compound; symmetry; system; functional; remark; result
aluminum arsenide; -; substitutional boron on the aluminum site, with the pure elements as reservoirs; HSE; not checked against measurements; "formation energy with Fermi level in mid gap 2.25 eV; most stable charge with Fermi level in mid gap 0.00 e; formation energy with Fermi level at valence band top (charge 0) 2.25 eV"
alpha-tellurium dioxide; -; substitutional silicon on the oxygen site; r²SCAN; this charge state isn't settled; "distance from the Si atom to its nearest neighbour, O (charge +4) 1.62 Å; displacement of the Si atom from the lattice site (charge +4) 1.71 Å; distance from the Si atom to its nearest neighbour, O (charge +1) 1.60 Å; displacement of the Si atom from the lattice site (charge +1) 1.88 Å; distance from the Si atom to its nearest neighbour, O (charge 0) 1.60 Å; displacement of the Si atom from the lattice site (charge 0) 1.91 Å"
baddeleyite-type hafnium oxide; -; V_O-mediated F_O diffusion, path: the lowest for long-range travel within one plane, charge +3; HSE; "the pair may not be bound; a rival form or path lies close; not checked against measurements"; "lowest principal value of the saddle's elastic dipole less the ground state's orientation average (positive if it expands the crystal) -8.8 eV; middle principal value of the saddle's elastic dipole less the ground state's orientation average (positive if it expands the crystal) -1.8 eV; highest principal value of the saddle's elastic dipole less the ground state's orientation average (positive if it expands the crystal) 2.8 eV"
low-density amorphous InGaZnO4 (5.53 g/cm³); -; O atom (bonded to 2 In and 1 Zn at 1.87 to 2.13 Å), defect-free, quenched sample 2; r²SCAN; "such values missed their lab check; a learned potential made the glass"; "quadrupole coupling C_Q of ¹⁷O 5.45 MHz; field-gradient asymmetry η 0.25"
TaN(001)/a-SiO2/TaN(001) (+4.0 O/nm²); -; "Si atom (bonded to 4 O at 1.61 to 1.65 Å; 5.5 Å into the amorphous SiO2 from the electrode's outer plane) in a stack"; r²SCAN ΔSCF; "atoms' shifts narrowly missed their lab check; one small model of the interface; the shift's zero is unsure by a few tenths of an eV; the frozen core made Si's shifts 12% too large in test molecules"; core-level Si 2p binding-energy shift (relative to the mean line 3 to 5.5 Å from the metal in the amorphous SiO2) 0.29 eV
reaction Ti(N(CH3)2)2Cl2* → Ti(CH3NCH2)(N(CH3)2)Cl2* + H* on Al-terminated γ-TiAl(110); -; -; r²SCAN+rVV10//rev-vdW-DF2; "the same calculation in rev-vdW-DF2 missed its lab check; the slab's lower magnetic state isn't used"; "activation barrier from the adsorbed reactant 1.41 eV; energy of the transition state relative to the gas-phase reactant -1.10 eV"
platinum silicide; Pnma, No. 62; (101) surface plane, outer planes as cut: Pt/Pt/Si/Si at depths of 0.0/0.1/0.2/0.9 Å, axes: 5.7 × 3.6 × 6.0 Å; r²SCAN+rVV10//rev-vdW-DF2; not checked against measurements; surface energy 1.7 J/m²
otherwise H-terminated Si(001)-(2×1); -; "reaction Si3H8(g) → SiH(SiH3)2* + H* (dissociative adsorption; SiH(SiH3)2 goes to the Ge atom and H to the Si atom) at the two atoms of one dimer (bare Si and bare Ge), 2.36 nm² cell"; rev-vdW-DF2//r²SCAN+rVV10; r2SCAN+rVV10 missed its lab check on barriers; "activation barrier (from the adsorbed state) 0.34 eV; transition-state energy (relative to the separated reactants) -0.25 eV; reverse barrier 1.90 eV; overall barrier (largest rise from any state to a later one) 0.34 eV"
a single Rh adatom on two layers of pseudomorphic Co on Rh(111); -; -; GGA-PBEsol; "it's partly embedded in the top layer; the added element's arrangement is assumed"; "distance to the nearest Co atom (at its lowest site) 2.30 Å; height above the clean surface's outermost atom (at its lowest site) 0.92 Å; Bader charge (at its lowest site) -0.35 e; magnitude of its Hirshfeld spin moment (at its lowest site) 0.94 μB"
the reaction SiHI* → SiH* + I* on Ni-terminated δ-Ni2Si(100) (axes b < a < c); -; -; harmonic transition-state theory on rev-vdW-DF2; this method missed its lab check on barriers; "log10 of the forward rate constant in s⁻¹ (200 °C) 8.7; log10 of the forward rate constant in s⁻¹ (300 °C) 9.4; log10 of the forward rate constant in s⁻¹ (400 °C) 9.8; log10 of the backward rate constant in s⁻¹ (300 °C, per site at unit coverages) 6.3"
amorphous oxide with a metal composition of In:Ga:Zn = 10:1:1; -; "O atom (of a hydroxyl; neighbours Zn at 2.13 Å (which has 5 O), In at 2.20 Å (6 O), In at 2.28 Å (5 O); H at 1.003 Å; 1.0 Å from the defect) at interstitial H (charge +1; as a hydroxyl; nearest metals Zn at 2.4 Å, In at 2.6 Å, Ga at 2.6 Å, In at 2.7 Å and In at 2.8 Å)"; r²SCAN with half a core hole; "such values missed their lab check; a learned potential made the glass"; "shift of the onset of the O K-edge absorption (relative to the same atom without the defect) 1.71 eV; shift of the centroid of the O K-edge absorption (relative to the same atom without the defect) 1.40 eV"
dissociative electron attachment to gas-phase AsH2 yielding AsH⁻ + H; -; -; PBE0-D3(BJ)//ωB97X-D3(BJ); not checked against measurements; thermochemical threshold energy at 0 K 1.85 eV
pristine (100) surface of TiN; -; "reaction MoF6 → MoF5* + F* at a full inhibitor layer of aniline (bound by aniline → C6H6N* + ½ H2; 4.5 per nm²), less one molecule per cell,, 1.78 nm² cell, gas at 10 Pa"; transition-state theory on optB88-vdW//r²SCAN+rVV10; "not checked against measurements; from a constrained structure, not a true saddle; the adsorbed precursor is ionized, so this holds only at about one per cell; the rate leaves out the wait in a deeper state, so may be far too fast; the top may be a constrained point on the way into the layer; with estimated vibrations"; "log10 of the net rate per site in s⁻¹, ignoring competing reactions (250 °C) 4.2; log10 of the net rate per site in s⁻¹, ignoring competing reactions (400 °C) 4.1; log10 of the net rate per site in s⁻¹, ignoring competing reactions (550 °C) 4.1"
gas-phase dissociative ionization e⁻ + Ti(OiPr)4 → Ti(OiPr)3 + OiPr⁺ (rearranged) + 2 e⁻; -; -; B2GP-PLYP-D3(BJ)//ωB97X-D3(BJ); not checked against measurements; thermochemical threshold energy at 0 K 9.95 eV
Zr5Ge3; P6_3/mcm, No. 193; r2SCAN structure; r²SCAN + SOC + Boltzmann transport with a constant mean free path; the same calculation in r2SCAN missed its lab check; "ordinary weak-field Hall coefficient at 295 K (negative if electron-like) (field along a) -1.77 ×10⁻¹⁰ m³/C; ordinary weak-field Hall coefficient at 295 K (negative if electron-like) (field along c) 9.45 ×10⁻¹⁰ m³/C; ordinary weak-field Hall coefficient at 295 K (negative if electron-like) (averaged over directions) 1.97 ×10⁻¹⁰ m³/C"
amorphous oxide with a metal composition of In:Ga:Zn = 1:3:6; -; "In atom (neighbours O at 2.06, 2.08, 2.14, 2.23, 2.30 and 2.32 Å; nearest metal Zn at 3.01 Å; 4.32 Å from the defect) at an O vacancy holding two H (charge +1; as two H on metals; the missing O was bonded to 4 Zn; nearest metals Zn at 1.8 Å, Zn at 2.1 Å, Zn at 2.5 Å, Zn at 2.8 Å and Ga at 3.4 Å)"; r²SCAN; "a learned potential made the glass; the structure isn't a minimum in HSE06; this method's Ga and In couplings were 30 to 70% too small in two measured radicals; the isotropic part lacks core polarization; this form is never the stable one in HSE06"; "isotropic ¹¹⁵In hyperfine coupling -88.0 MHz; principal ¹¹⁵In hyperfine value (smallest in size) -84.0 MHz; principal ¹¹⁵In hyperfine value (middle in size) -89.0 MHz; principal ¹¹⁵In hyperfine value (largest in size) -90.0 MHz"